First-principles data

Crystal & Symmetry & Case & Theory & Remark & Result \\
\hline
corundum-type dititanium trioxide & - & Cd_{Ti}, 1 in 16 & r²SCAN & - & density of states within about 0.4 eV of the Fermi level 0.457 states/eV per atom \\
trigonal Ta2TiSiC4 & P3m1 & (11-20) face, 4.9 Å film & HSE & - & ionization potential 4.4 eV \\
PbFCl-type NdSeF & - & neutral Cu_{i}, 24-atom cell & GGA-PBEsol & - & largest shift of a host atom 0.089 Å \\
triclinic Ta2AgF12 & P-1 & sheet, 2 layers & rVV10 & - & cleavage energy 0.3 J/m² \\
cubic MnNi2Zn & Fm-3m & (110) face, 6.0 Å film & HSE & - & net moment 1.4 μB per atom \\
rhombohedral Ag4Al3 & R3m & (11-20) face, 4.4 Å film & LDA & doubtful & density of states within about 0.2 eV of the Fermi level 0.489 states/eV per atom \\
tetragonal Ni6AuCu2Sn3 & I4/mmm & neutral H_{i}, 24-atom cell & r2SCAN-L & - & density of states within about 0.4 eV of the Fermi level 0.516 states/eV per atom \\
tetragonal BeSiSb2 & I-42d & - & LAK & - & hole mass (harmonic mean over directions) 0.179 m_e \\
orthorhombic MgCdSSe & Pmc2_1 & (010) face, 21.5 Å film & mTASK & - & ionization potential 6.4 eV \\
Ti4AgIn3 & Fmmm & Cd substituting for In (next to 4 Ag and 8 Ti), 1 in 12 & r²SCAN & - & density of states within about 0.4 eV of the Fermi level 0.964 states/eV per atom \\
rhombohedral Rh8AlGa7 & R3 & - & TM & doubtful: it includes the strain energy of another functional's geometry & energy of formation -0.7 eV per atom \\
hexagonal Yb5Si3 & P6_3/mcm & (10-11) face, 9.5 Å film & HSE & - & work function 2.7 eV \\